Computed values

Compound; Space group; Case; Theory; Remark; Result
the reaction Me-amd* + H2O2* → HMe-amd* + OOH* on Rh(111); -; HMe-amd: N,N'-dimethylacetamidine, Me-amd: N,N'-dimethylacetamidinate; RPBE//rev-vdW-DF2; "not checked against measurements; a bond is so stretched that an adsorbate may be little more than its pieces"; reaction energy with each species adsorbed separately 0.26 eV
h-BN-like Al₀.₆₇Sc₀.₃₃N with 8.33% B substitution on the cation sublattice, layers constrained to be planar; -; pinned to the wurtzite polymorph's (0001) surface mesh, biaxial in-plane strain of +3%, cation disorder from a single Al₂₈Sc₁₆B₄N₄₈ SQS; r²SCAN; not checked against measurements; "cell parameter a 3.345 Å; lattice parameter c 4.470 Å"
GaN; -; nitrogen monovacancy complexed with a phosphorus-on-nitrogen substitution, charge -1, atom: P with 4 Ga at 2.22 to 2.29 Å, part of the defect; r²SCAN ΔSCF; such values missed their lab check, which had only other elements; "P 2p core-level shift with respect to P_Ga in the +2 charge state -6.38 eV; initial-state component of the P 2p XPS chemical shift, referenced to phosphorus substituting for gallium in the +2 charge state -5.80 eV; final-state component of the P 2p CLS (vs. P_Ga with q = +2) -0.58 eV"
low-density a-InGaZnO₄ (ρ = 5.53 g/cm³); -; "In atom (neighbours O at 2.14, 2.14, 2.19, 2.31 and 2.38 Å; H at 1.81 Å; nearest metal Zn at 3.17 Å; 1.81 Å from the defect) at interstitial H (charge -1; as H on metal; nearest metals In at 1.8 Å, In at 2.0 Å, In at 3.3 Å, Zn at 3.4 Å and Ga at 3.4 Å)"; LAK ΔSCF on r²SCAN geometries; "not checked against measurements; a learned potential made the glass; usually not the lowest form at this charge; without the cell's charged background, about 0.2 eV higher per unit of positive charge"; In 3d binding energy relative to the average for indium in the defect-free film -0.15 eV
Si(100)-(2×1), with one OH and one H on each dimer, and every OH on the same side of the row; -; "C atom (bonded to 3 H and Ga; one of 3 alike) of intact adsorbed GaMe3, coverage 0.85 per nm²"; HSE06 ΔSCF on r²SCAN+rVV10 geometries; not checked against measurements; ΔE_B(C 1s) relative to gas-phase TMGa (C bound to 3 H and Ga) -1.96 eV
gaseous MoF5(NHtBu); -; name: (tert-butylamido)pentafluoromolybdenum; ωB97M-V without VV10//ωB97X-D3(BJ); not checked against measurements; mean static electronic polarisability 16.3 Å³
Al-doped anatase TiO₂ with 4 Al substituting for Ti and 2 oxygen vacancies per 8 formula units; -; lowest in energy of the arrangements tried, cell shape and volume relaxed, space group P1, parent anatase cell axes with a ≤ b; r²SCAN+rVV10; "not checked against measurements; the anatase cell is probably only metastable; the anatase cell is partly reconstructed"; "lattice parameter along the a axis 3.364 Å; b lattice parameter 3.694 Å; c 10.268 Å; volume per f.u. 30.55 Å³; largest deviation of α, β or γ from 90° 16.7 °"
Ru; No. 194; Ti_Ru-C_i pair, 96-site supercell, pair separation 3.34 Å, 3 common host neighbors, C coordinated by 6 Ru; RPBE on rescaled r²SCAN geometries; not checked against measurements; E_b (positive if bound) 0.145 eV